crystal & space group & functional & remark & result \\
\hline
orthorhombic TiCaO$_3$ & No. 63 & r2SCAN meta-GGA & has imaginary modes; without LO-TO splitting & top optical phonon 831 cm-1 \\
MgTi4(PO4)6 & R-3 & r2SCAN meta-GGA & - & rms displacement at 298 K (O, c) 0.097 Å; rms displacement at 298 K (O, perpendicular to c) 0.097 Å \\